Calculated properties

exchange reaction SiHCl3(g) + SiH3N(CH3)2(g) → SiHCl2N(CH3)2(g) + SiH3Cl(g) by PW6B95-D3(BJ)//ωB97X-D3(BJ) (remark: not checked against measurements) -> heat of reaction ΔH at 298 K -25.5 kJ mol⁻¹
the gas-phase reaction SbH2(vinyl) → SbH + C2H4 by PBE0-D3(BJ) (remark: not checked against measurements) -> heat of reaction at 298 K (ΔH, negative if exothermic) 71.3 kJ mol⁻¹, entropy change of the reaction at 298 K and 1 bar 125 J/(mol K)
gas-phase reaction Ir(EtCp)(chd) → Ir(CH3)(chd) + cyclo[C(CH2)CHCHCHCH], chd: 1,3-cyclohexadiene by CCSD(T)//PBE0-D3(BJ) (remark: not checked against measurements) -> ΔH_rxn at 298 K 338.4 kJ mol⁻¹
gas-phase reaction HfCp2Cl2 + Si(OH)(CH3)(OSiH3)2 → Hf(OSi(CH3)(OSiH3)2)Cp2Cl + HCl, second reactant: a molecular model of a silanol beside a methyl; surface modeled: a low-k organosilicate by r²SCAN-D4//ωB97X-D3(BJ) (remark: not checked against measurements) -> heat of reaction ΔH at 298 K 1.1 kJ mol⁻¹
exchange reaction MoF6(g) + Al(C2H5)3(g) → Mo(C2H5)F5(g) + Al(C2H5)2F(g) by ωB97M-V//ωB97X-D3(BJ) (remark: not checked against measurements) -> heat of reaction ΔH at 298 K -103.2 kJ mol⁻¹, ΔG_r at 1 bar and 100 °C -113.0 kJ mol⁻¹, ΔG_r at 1 bar and 200 °C -116.0 kJ mol⁻¹, ΔG_r at 1 bar and 300 °C -118.9 kJ mol⁻¹, ΔG_r at 1 bar and 400 °C -121.9 kJ mol⁻¹
the gas-phase insertion TaCl5 + SiH2 → Ta(SiH2Cl)Cl4 by ωB97M-V//ωB97X-D3(BJ) (remark: this method missed its lab check on transition metals' reaction enthalpies; the bond is only partly broken in the product) -> heat of reaction ΔH at 298 K -198.2 kJ mol⁻¹, ΔG_r at 1 bar and 100 °C -141.3 kJ mol⁻¹, ΔG_r at 1 bar and 200 °C -126.0 kJ mol⁻¹, ΔG_r at 1 bar and 300 °C -110.9 kJ mol⁻¹, ΔG_r at 1 bar and 400 °C -95.8 kJ mol⁻¹
gas-phase CH4 activation by Ni(CO)3 through oxidative addition to yield NiH(CH3)(CO)3 by r²SCAN-D4//ωB97X-D3(BJ) (remark: the same calculation in ωB97M-V missed its lab check on transition metals' reaction enthalpies; a species has a lower, rearranged form; the path may end in a higher isomer of the product) -> heat of reaction ΔH at 298 K 115.5 kJ mol⁻¹
gas-phase HI activation by RhCl(PF3)2 through oxidative addition to yield RhHClI(PF3)2 by ωB97M-V//ωB97X-D3(BJ) (remark: this method missed its lab check on transition metals' reaction enthalpies) -> heat of reaction ΔH at 298 K -90.2 kJ mol⁻¹, ΔG_r at 1 bar and 100 °C -33.7 kJ mol⁻¹, ΔG_r at 1 bar and 200 °C -18.3 kJ mol⁻¹, ΔG_r at 1 bar and 300 °C -3.0 kJ mol⁻¹, ΔG_r at 1 bar and 400 °C 12.2 kJ mol⁻¹